* adsorbate-free Rh(111), I atom (bonded to Ti, and to 3 Rh of the surface; one of 3 alike) of intact adsorbed TiI4, coverage 1.01 × 10¹⁴ cm⁻²: r2SCAN ΔSCF on r2SCAN+rVV10 geometries (remark: its lab check passed, but had no case like this; partly dissociated, with a bond stretched by over 18%; at best metastable, as a reacted form is lower) I 3d5/2 core-level binding energy (CLBE, Fermi-level reference, aligned to one measured peak) 619.90 eV